Simulation summary

Within LC-ωPBE-D3(BJ)/SMD//B3LYP-D4 with no outer waters, the aqueous equilibrium [Cd(H2O)7]²⁺ + C2H4O7P2⁴⁻ ⇌ [Cd(C2H4O7P2)(H2O)4]²⁻ + 3 H2O (ligand, in any protonation state: 1-hydroxyethane-1,1-diphosphonate) (remark: the same calculation in ωB97M-V/SMD missed its lab check; the method's mean absolute error on like measurements is 8.8 log units) is found to have a log10 K_assoc at T = 25 °C of 28.7.
Within ωB97M-V/SMD//B3LYP-D4 with no outer waters, the reaction [Al(H₂O)₆]³⁺ + H₂P₂O₇²⁻ ⇌ [Al(H₂P₂O₇)(H₂O)₅]⁺ + H₂O in aqueous solution (ligand, in any protonation state: pyrophosphate) (remark: this method missed its lab check; the method's mean absolute error on like measurements is 8.1 log units) is found to have a log10 K_assoc at T = 25 °C of 17.8 and a standard Gibbs free energy of reaction at 25 °C of -101.7 kJ mol⁻¹.
the aqueous-phase ligand exchange between [MoF₆(H₂O)] and F⁻ yielding [MoF₇]⁻ + H₂O was studied in DLPNO-CCSD(T)/CBS//B3LYP-D4 plus ωB97M-V/SMD solvation with no outer waters (remark: the same calculation in ωB97M-V/SMD missed its lab check; the method's mean absolute error on like measurements is 9.5 log units), where its log10 K_assoc at T = 25 °C equals 24.3.
the aqueous equilibrium [Pb(H2O)6]²⁺ + C3H3N2⁻ ⇌ [Pb(C3H4N2)(OH)(H2O)2]⁺ + 3 H2O (ligand, in any protonation state: pyrazole) was studied in ωB97M-V/SMD//B3LYP-D4 with 12 explicit outer waters (remark: this method missed its lab check; the method's mean absolute error on like measurements is 1.8 log units), where its log10 K_assoc at T = 25 °C equals 8.4 and its standard Gibbs free energy of reaction at 25 °C equals -47.8 kJ mol⁻¹.
Within ωB97M-V/SMD//B3LYP-D4 with 12 explicit outer waters, the aqueous ligand exchange [Bi(H₂O)₈]³⁺ + C₆H₄O₂²⁻ → [Bi(C₆H₄O₂)(H₂O)₃]⁺ + 5 H₂O (ligand, in any protonation state: catecholate) (remark: this method missed its lab check; the method's mean absolute error on like measurements is 1.8 log units) is found to have a log10 K_assoc at T = 25 °C of 22.4 and a standard Gibbs free energy of reaction at 25 °C of -127.7 kJ mol⁻¹.
the aqueous conversion of [Ag(NH₃)(H₂O)]⁺ and NH₃ into [Ag(NH₃)₂]⁺ and H₂O was studied in r2SCAN-D4/SMD//B3LYP-D4 with 12 explicit outer waters (remark: the same calculation in ωB97M-V/SMD missed its lab check; the method's mean absolute error on like measurements is 1.9 log units), where its log10 K_assoc at T = 25 °C equals 3.0.
C₂H₃N₄⁻ binding to [Ga(H₂O)₆]³⁺ in water (giving [Ga(C₂H₄N₄)(OH)(H₂O)₄]²⁺ + H₂O) (ligand, in any protonation state: 3-amino-1,2,4-triazole) was studied in r2SCAN-D4/SMD//B3LYP-D4 with no outer waters (remark: the same calculation in ωB97M-V/SMD missed its lab check; the method's mean absolute error on like measurements is 8.8 log units), where its log10 K_assoc at T = 25 °C equals 25.3.
Within LC-ωPBE-D3(BJ)/SMD//B3LYP-D4 with no outer waters, the complex formation step C₇H₆N₂ + [Ga(H₂O)₆]³⁺ ⇌ [Ga(C₇H₆N₂)(H₂O)₅]³⁺ + H₂O in aqueous medium (ligand, in any protonation state: benzimidazole) (remark: the same calculation in ωB97M-V/SMD missed its lab check; the method's mean absolute error on like measurements is 8.8 log units) is found to have a log10 K_assoc at T = 25 °C of 6.6.
Within r2SCAN-D4/SMD//B3LYP-D4 with no outer waters, the aqueous-phase ligand substitution step [Hg(H₂O)₆]²⁺ + NH₃ ⇄ [Hg(NH₃)(H₂O)₅]²⁺ + H₂O (remark: the same calculation in ωB97M-V/SMD missed its lab check; the method's mean absolute error on like measurements is 8.8 log units) is found to have a log10 K_assoc at T = 25 °C of 10.7.
the ligand substitution [Ni(H₂O)₆]²⁺ + H₃SiO₄⁻ ⇄ [Ni(H₃SiO₄)(H₂O)₅]⁺ + H₂O in aqueous medium (ligand, in any protonation state: silicate) was studied in r2SCAN-D4/SMD//B3LYP-D4 with no outer waters (remark: the same calculation in ωB97M-V/SMD missed its lab check; the method's mean absolute error on like measurements is 8.8 log units), where its log10 K_assoc at T = 25 °C equals 11.1.
complex formation in water (C₃H₅O₃⁻ + [Ga(H₂O)₆]³⁺ ⇌ [Ga(C₃H₅O₃)(H₂O)₄]²⁺ + 2 H₂O) (ligand, in any protonation state: L-lactate) was studied in PBE0-D3(BJ)/SMD//B3LYP-D4 with no outer waters (remark: the same calculation in ωB97M-V/SMD missed its lab check; the method's mean absolute error on like measurements is 8.8 log units), where its log10 K_assoc at T = 25 °C equals 12.8.
[RuF₅(H₂O)]⁻ + F⁻ = [RuF₆]²⁻ + H₂O (aqueous) was studied in ωB97M-V/SMD//B3LYP-D4 with no outer waters (remark: this method missed its lab check; the method's mean absolute error on like measurements is 8.1 log units), where its log10 K_assoc at T = 25 °C equals 13.7 and its standard Gibbs free energy of reaction at 25 °C equals -78.2 kJ mol⁻¹.
Within ωB97M-V/C-PCM//B3LYP-D4 with no outer waters, the aqueous equilibrium [Co(H2O)6]³⁺ + C6H5N3 ⇌ [Co(C6H5N3)(H2O)5]³⁺ + H2O (ligand, in any protonation state: benzotriazole) (remark: the same calculation in ωB97M-V/SMD missed its lab check) is found to have a log10 K_assoc at T = 25 °C of 9.7.
the binding of SO₃²⁻ to [Ni(H₂O)₆]²⁺ yielding [Ni(SO₃)(H₂O)₅] + H₂O in aqueous solution (ligand, in any protonation state: sulfite) was studied in PBE0-D3(BJ)/SMD//B3LYP-D4 with no outer waters (remark: the same calculation in ωB97M-V/SMD missed its lab check; the method's mean absolute error on like measurements is 8.8 log units), where its log10 K_assoc at T = 25 °C equals 17.7.
the aqueous equilibrium [Ag(H2O)4]⁺ + C2H3N3 ⇌ [Ag(C2H3N3)(H2O)2]⁺ + 2 H2O (ligand, in any protonation state: 1,2,4-triazole) was studied in ωB97M-V/SMD//B3LYP-D4 with 12 explicit outer waters (remark: this method missed its lab check; the method's mean absolute error on like measurements is 1.8 log units), where its log10 K_assoc at T = 25 °C equals -0.2 and its standard Gibbs free energy of reaction at 25 °C equals 1.1 kJ mol⁻¹.
Within PBE0-D3(BJ)/SMD//B3LYP-D4 with no outer waters, the aqueous-phase ligand exchange between [AuCl₃(H₂O)] and Cl⁻ yielding [AuCl₄]⁻ + H₂O (remark: the same calculation in ωB97M-V/SMD missed its lab check; the method's mean absolute error on like measurements is 8.8 log units) is found to have a log10 K_assoc at T = 25 °C of 17.4.